DFT results

* La2Ag2Au3 intermetallic in Cmcm: DFT (r2SCAN) field gradient Vzz (Ag) -2.27 ×10²¹ V/m², field gradient's asymmetry (Ag) 0.81